Calculated properties

compound  space group  functional  result
Ag3MnCr8S16  R3m  r²SCAN  mean Bader basin volume (Ag) 20.5 Å³; mean Bader basin volume (Mn) 13.7 Å³; mean Bader basin volume (Cr) 9.8 Å³; mean Bader basin volume (S) 22.9 Å³
LiMgAuS2  Pccm  r²SCAN  mean Bader basin volume (Li) 3.9 Å³; mean Bader basin volume (Mg) 6.3 Å³; mean Bader basin volume (Au) 27.4 Å³; mean Bader basin volume (S) 31.4 Å³
RbI3  Pnma  r²SCAN+rVV10  mean Bader basin volume (Rb) 29.5 Å³; mean Bader basin volume (I) 47.3 Å³
CaCuCrSe3  P21/m  r²SCAN  mean Bader basin volume (Ca) 13.9 Å³; mean Bader basin volume (Cu) 12.8 Å³; mean Bader basin volume (Cr) 10.9 Å³; mean Bader basin volume (Se) 28.5 Å³
SrCu2Ge2  I4/mmm  r²SCAN  mean Bader basin volume (Sr) 17.9 Å³; mean Bader basin volume (Cu) 15.5 Å³; mean Bader basin volume (Ge) 21.6 Å³
C3H4CuN3S  P2_1/c  r²SCAN+rVV10  mean Bader basin volume (Cu) 13.4 Å³; mean Bader basin volume (C) 8.0 Å³; mean Bader basin volume (N) 11.1 Å³; mean Bader basin volume (H) 5.6 Å³; mean Bader basin volume (S) 24.3 Å³
CaZnAs  C2/m  r²SCAN  mean Bader basin volume (Ca) 14.6 Å³; mean Bader basin volume (Zn) 18.6 Å³; mean Bader basin volume (As) 34.8 Å³
Cs2PoI6  Fm-3m  r²SCAN+rVV10  mean Bader basin volume (Cs) 41.7 Å³; mean Bader basin volume (Po) 23.7 Å³; mean Bader basin volume (I) 50.4 Å³
MoFePt6  P4/mmm  r²SCAN  mean Bader basin volume (Mo) 12.1 Å³; mean Bader basin volume (Fe) 9.9 Å³; mean Bader basin volume (Pt) 16.3 Å³
KHfS3  C2/c  r²SCAN+rVV10  mean Bader basin volume (K) 21.4 Å³; mean Bader basin volume (Hf) 12.5 Å³; mean Bader basin volume (S) 31.4 Å³
Tl2TeCl6  Fm-3m  r²SCAN+rVV10  mean Bader basin volume (Tl) 31.3 Å³; mean Bader basin volume (Te) 16.4 Å³; mean Bader basin volume (Cl) 28.5 Å³
Nb4CoPt3  Pmm2  r²SCAN  mean Bader basin volume (Nb) 13.6 Å³; mean Bader basin volume (Co) 14.4 Å³; mean Bader basin volume (Pt) 19.4 Å³